First-principles data

| compound | case | functional | remark | barrier height for (0 0 1) in-plane migration [eV] |
|---|---|---|---|---|
| MoS2 | N migration by the vacancy mechanism, bulk 2H, on S's site, paired with a vacancy of S, charge +1 | r²SCAN | In r2SCAN, at the highest saddle, a mostly empty level lies below the host's valence edge, so the defect may not quite hold this charge there; this method missed its lab check | 3.34 |